Compound, Theory, Remark, Result
gas-phase reaction Ga(iBu)3 → GaH(iBu)2 + Me2C=CH2, PBE0-D3(BJ), the same calculation in ωB97M-V missed its lab check, "enthalpy of activation, ΔH‡, at T = 298 K for one step 122.3 kJ/mol; one-step activation entropy at 298 K and 1 bar -9 J/(mol K)"
gas-phase reaction HfCpEt3 → HfCpHEt2 + C2H4, r2SCAN-D4//ωB97M-V, not checked against measurements; the saddle lies below the separated products, "enthalpy of activation, ΔH‡, at T = 298 K for one step 105.4 kJ/mol"
gas-phase reaction RuF3 + H2 → RuHF2 + HF, PBE0-D3(BJ), not checked against measurements; oxidative addition wasn't searched, "one-step activation enthalpy at 298 K relative to the separated reactants 31.7 kJ/mol; activation entropy ΔS‡ at 298 K and 1 bar, elementary step, referenced to the isolated reactants -117 J/(mol K)"
"MoO₂F₂ + BCl₃ → MoO(BCl₂O)ClF₂ (addition, gas phase)", CCSD(T)//ωB97X-D3(BJ), "not checked against measurements; a lower saddle may exist; its basis overbinds saddles with such heavy atoms, so the barrier is probably too low", "enthalpy of activation at 298 K (singlet pathway, from separated reactants) 14.8 kJ/mol"
the gas-phase protolysis SiF4 + HCl → SiClF3 + HF, PBE0-D3(BJ)//ωB97X-D3(BJ), the same calculation in ωB97M-V missed its lab check on activation energies, "enthalpy of activation at 298 K (singlet pathway, from separated reactants) 144.3 kJ/mol"
gas-phase reaction Ti(MeCp)(OiPr)3 → Ti(MeCp)(OH)(OiPr)2 + propene, r2SCAN-D4//PBE0-D3(BJ), not checked against measurements, "enthalpy of activation, ΔH‡, at T = 298 K for one step 227.7 kJ/mol"
"MoO₂I₂ + SiH₂Cl₂ → MoO(SiH₂ClO)ClI₂ (addition, gas phase)", PW6B95-D3(BJ)//ωB97X-D3(BJ), not checked against measurements, "enthalpy of activation at 298 K (singlet pathway, from separated reactants) 59.0 kJ/mol"
gas-phase reaction AsEt3 + HF → AsEt2F + C2H6, CCSD(T)//PBE0-D3(BJ), not checked against measurements; the barrier from the reactants' complex may be much higher, one-step activation enthalpy at 298 K relative to the separated reactants 214.7 kJ/mol